DFT results

DFT-r2SCAN run on trigonal Ta5Ti3C4 (P3m1) finished: average volume per atom = 13 A^3/atom